Computed values

When an H atom (neighbours Ga at 1.67 Å (which has 4 O), Ga at 1.73 Å (3 O); nearest O at 2.56 and 2.62 Å) at an O vacancy holding one H (charge -1; as H on metal; the missing O was bonded to 1 In and 2 Ga; nearest metals Ga at 1.7 Å, Ga at 1.8 Å, In at 2.5 Å, Ga at 3.4 Å and Zn at 3.4 Å) in melt-quenched amorphous InGaZnO₄ (quench rate 270 K/ps) is calculated with LAK on r²SCAN geometries (remark: such values missed their lab check, which had only other elements; a learned potential made the glass; metals trap two of the electrons, and in HSE06 such forms are almost never as stable as charge +1; includes a lasting rearrangement of the glass), the nuclear quadrupole coupling constant C_Q of ²H is 0.103 MHz and the asymmetry η_Q of the quadrupole coupling tensor is 0.04. We ran HSE06 on r²SCAN geometries on an H atom (neighbours Ga at 1.55 Å (which has 3 O); nearest O at 2.77 and 2.81 Å) at an O vacancy holding one H (charge -1; as H on metal; the missing O was bonded to 2 Ga and 2 Zn; nearest metals Ga at 1.8 Å, Zn at 2.6 Å, Zn at 2.8 Å, Zn at 3.3 Å and Zn at 3.4 Å) in amorphous Ga-Zn oxide (Ga:Zn = 1:2) (remark: such values missed their lab check, which had only other elements; a learned potential made the glass; metals trap two of the electrons, and in HSE06 such forms are almost never as stable as charge +1; includes a lasting rearrangement of the glass) and found that its nuclear quadrupole coupling constant C_Q of ²H is 0.081 MHz and its asymmetry η_Q of the quadrupole coupling tensor is 0.05.